1. rhombohedral As4 Ga2 In3 P1(11$\bar{2}$0) (space group R3m), slab thickness = 6.3 Å: DFT-PBE mean distance to the nearest neighbour 2.525 Å, distance between the film's outermost nuclei 4.889 Å, shortest distance between two atoms 2.458 Å
2. rhombohedral Pt3 S1 Se5 (space group R3), two-dimensional crystal, 1L nanosheet: PBE+D3(BJ) mean distance to the nearest neighbour 2.466 Å, height between the outermost atoms 2.676 Å, lattice constant a 6.366 Å
3. Mo1 Si2, slab model of the (001) surface, around 8 angstroms thick, outermost silicon swapped out for arsenic: DFT (LDA) mean distance to the nearest neighbour 2.595 Å, height between the outermost atoms 6.660 Å, distance from a replaced site to the nearest atom of the rest of the film 2.651 Å
4. rhombohedral In1 O3 Sc1(0001) (space group R$\bar{3}$), slab thickness = 14.2 Å: DFT (LDA) mean distance to the nearest neighbour 2.041 Å, distance between the film's outermost nuclei 12.07 Å, shortest distance between two atoms 1.967 Å